Calculated properties

Calculations on one adsorbed N atom on an W(100) substrate with r2SCAN+rVV10 (remark: the slab's magnetism may be an artefact) yield a shortest distance to an W atom at the most stable adsorption site of 2.17 Å, a z$_{ad}$ − z$_{top}$(clean) at the lowest-energy site of 0.56 Å, a net Bader charge at the lowest-energy adsorption site of -1.52 e and an absolute Hirshfeld spin moment of the adatom at its most stable site of 0.00 Bohr magnetons.